DFT results

HSE06 hybrid DFT predicts that Al₆PAs₅ (C2, no. 5) has a calculated widest gap near the Fermi level of 2.025 eV and a calculated gap between filled and empty levels of 2.025 eV.
mBEEF gives a (1 1 0)-oriented TiW₄ surface (I4/m, no. 87) (10.0 Å film) a density of states within about 0.2 eV of the Fermi level of 0.904 states/eV per atom.
r2SCAN meta-GGA predicts that tin-site titanium in RuSn₂ (I4/mcm, no. 140) (1 in 16) has a density of states within about 0.4 eV of the Fermi level of 0.590 states/eV per atom.
AM05 predicts that a (0 0 1)-oriented PtCuZn₃ surface (C2/c, no. 15) (6.5 Å film) has a density of states within about 0.2 eV of the Fermi level of 0.314 states/eV per atom.
PBE0 gives Rb₂CuAuBr₆ (I4/mmm, no. 139) a calculated band gap of 1.95 eV.
HISS predicts that a (10-10)-oriented MgZn₅Se₄Te₂ surface (P31m, no. 157) (6.2 Å film) has a calculated smallest direct gap of 3.685 eV.
DD-r²SCANH gives Cs₂Li₂ThSe₄ (C2/m, no. 12) a calculated widest gap near the Fermi level of 3.547 eV and a calculated gap between filled and empty levels of 3.547 eV.
HSE06 hybrid DFT gives a film, in (11-20) orientation, of Y₂PtTe (about 10 Å thick (on the ordered crystal's own axes), with Pd for the outermost Pt) a density of states within about 0.2 eV of the Fermi level of 0.439 states/eV per atom.
r2SCAN meta-GGA predicts that iridium-site palladium (site 2 of 3) in Sc₃Ir₂Ni (P-3m1, no. 164) (1 in 12) has a lattice constant a of 4.526 Å, a lattice constant c of 11.07 Å, a mean distance from the doped site to its 8 nearest neighbours of 2.802 Å and a change in volume per atom of 0.390 %.
r2SCAN meta-GGA predicts that La₃Ni₂Si₃ (Cmcm, no. 63) has a lattice constant a of 4.133 Å, a lattice constant b of 11.03 Å, a lattice constant c of 15.40 Å, a density of 5.854 g/cm³, a mean distance to the nearest neighbour of 2.647 Å and a shortest distance between two atoms of 2.396 Å.
DFT (PBEsol) gives FrNa₂Li₂CuP₂ (C2/m, no. 12) (remark: doubtful: the cell and its end members may not have kept one structure) an energy of mixing from FrNa2Cu3P2 and FrNa2Li3P2 in the R-3m structure of -10.51 meV/atom.
MS1 predicts that neutral antisite copper on the gallium sublattice in CuGaSi₂O₆ (R3, no. 146) (40-atom cell) has a net spin moment of the cell of 2 μB and a largest spin moment on one atom of 0.389 μB.